{"formula": "Hf2ZrNbN4 (11-20) surface", "sg": "P-6m2", "case": "4.6 Å thick film", "xc": "PBEsol", "mean density of states in a window of roughly ±0.2 eV centred on E_F [states/eV per atom]": 0.741}
{"formula": "Ca4Ag2InGa (11-20) surface", "sg": "R-3m", "case": "10.4 Å thick film", "xc": "HSE06", "remark": "doubtful: it includes the strain energy of another functional's geometry", "surface energy γ [J m⁻²]": 0.63}
{"formula": "TaPtZn2", "sg": "P4mm", "xc": "HSE03+SOC", "mean density of states in a window of roughly ±0.2 eV centred on E_F [states/eV per atom]": 0.238, "mean Fermi velocity ⟨v_F⟩ [10⁵ m/s]": 6.798}
{"formula": "Sc4HfN5", "sg": "Immm", "xc": "PBEsol", "mean density of states in a window of roughly ±0.2 eV centred on E_F [states/eV per atom]": 0.136, "shear modulus (VRH average) [GPa]": 177.1, "aggregate Young's modulus Y (VRH) [GPa]": 421.7, "VRH Poisson's ratio": 0.191, "polycrystalline P-wave velocity [km s⁻¹]": 8.527, "v_t (polycrystal) [km s⁻¹]": 5.271}
{"formula": "Al2SiGeO6", "sg": "P31m", "xc": "RPA@r2SCAN", "ΔH_mix relative to AlGeO3 (P-31m) and AlSiO3 (P-31m) [meV atom⁻¹]": -8.929}
{"formula": "Sc3S4", "sg": "Cmmm", "xc": "PBEsol", "mean density of states in a window of roughly ±0.4 eV centred on E_F [states/eV per atom]": 0.268}
{"formula": "Cd3HgTe4 (11-20) surface", "sg": "P3m1", "case": "4.6 Å thick film", "xc": "PBEsol", "surface energy γ [J m⁻²]": 0.20}
{"formula": "WCo (11-20) surface", "sg": "R-3m", "case": "6.7 Å thick film", "xc": "PBEsol+DMFT", "largest persistent d-electron local moment in the paramagnet [Bohr magnetons]": 0.511, "instantaneous d-shell moment (maximum over sites) [Bohr magnetons]": 1.546, "mass enhancement factor": 1.631}
{"formula": "In5P3S3", "sg": "Pm", "case": "Tl incorporated on the In sublattice (next to 1 P and 3 S), 1/15 substitution", "xc": "r2SCAN+rVV10", "calculated widest band gap in the vicinity of the Fermi level [eV]": 0.976, "calculated HOMO-LUMO energy gap ΔE_HL [eV]": 0.976}
{"formula": "fluorite-type PtAl2", "sg": "Fm-3m", "case": "Pd substituting for Pt, 1 in 8", "xc": "r2SCAN", "mean density of states in a window of roughly ±0.4 eV centred on E_F [states/eV per atom]": 0.373}
{"formula": "CdCo2F6", "sg": "P-31m", "case": "Ga incorporated on the Co sublattice, 1/6 substitution", "xc": "PBEsol", "remark": "doubtful: it relaxed to a cell whose proportions differ from the given one's by over 8%", "substitution energy [eV]": -2.23}
{"formula": "Mn2Fe2Co (11-20) surface", "sg": "R3m", "case": "4.8 Å thick film", "xc": "HISS", "remark": "doubtful", "workfunction [eV]": 3.84}
{"formula": "Y2RhSi2 (100) surface", "sg": "P4/mbm", "case": "13.0 Å thick film", "xc": "r2SCAN", "surface energy γ [J m⁻²]": 1.57}
{"formula": "LaZr2Ga2 (100) surface", "sg": "I4/mmm", "case": "8.5 Å thick film", "xc": "MACE-MPA-0 (machine-learned potential)", "surface energy γ [J m⁻²]": 1.17}
{"formula": "Cu4ZnAl (010) surface", "sg": "C2/m", "case": "7.0 Å thick film", "xc": "EV93", "remark": "doubtful", "mean density of states in a window of roughly ±0.2 eV centred on E_F [states/eV per atom]": 0.370}
{"formula": "CeNiSi4", "sg": "Cmcm", "xc": "OFR2", "remark": "doubtful: it includes the strain energy of another functional's geometry", "formation energy from the elements [eV atom⁻¹]": -0.43}
{"formula": "ScZr3In3 (0001) surface", "sg": "P63/m", "case": "7.3 Å thick film", "xc": "r2SCAN", "workfunction [eV]": 4.06}
{"formula": "Mg3Zr4", "sg": "P63/m", "case": "Sn incorporated on the Mg sublattice, 1/12 substitution", "xc": "r2SCAN+SOC", "remark": "doubtful: it includes the strain energy of another functional's geometry", "substitution energy [eV]": -1.15}
{"formula": "Sr2PdCuAs2 (11-20) surface", "sg": "P-6m2", "case": "6.3 Å thick film", "xc": "r2SCAN", "workfunction [eV]": 3.66}
{"formula": "MgCd2STe2 (010) surface", "sg": "Imm2", "case": "6.6 Å thick film", "xc": "TM", "remark": "doubtful: it includes the strain energy of another functional's geometry", "surface energy γ [J m⁻²]": 0.35}
{"formula": "Na2TlAs (010) surface", "sg": "P21/m", "case": "11.3 Å thick film", "xc": "r2SCAN", "EA [eV]": 2.79}
{"formula": "rubidium hexafluororuthenate(V)", "sg": "R-3m", "case": "(11-20) surface plane, 11.7 Å thick film", "xc": "r2SCAN+D3(BJ)-ATM", "remark": "doubtful: it includes the strain energy of another functional's geometry", "surface energy γ [J m⁻²]": 0.16}
{"formula": "YWN3", "sg": "Pmc21", "case": "neutral N self-interstitial, 30-atom cell, chemical potentials of the pure elements", "xc": "HSE06", "remark": "doubtful: it includes the strain energy of another functional's geometry", "formation energy [eV]": 2.97}
{"formula": "CdHgSTe", "sg": "P3m1", "case": "neutral Hg vacancy (site 1 of 3), 36-atom cell, chemical potentials of the pure elements", "xc": "OFR2", "remark": "doubtful: it includes the strain energy of another functional's geometry", "formation energy [eV]": 1.68}